According to DFT-PBEsol, HfTi7Si8 (space group Pmmm) has a lattice parameter along the a axis of 3.642 Å, a length of lattice vector b of 7.614 Å, a length of lattice vector c of 8.355 Å, a mass density of 5.291 g/cm³, an average nearest-neighbour interatomic distance of 2.624 Å and a min. Si–1NN distance of 2.587 Å.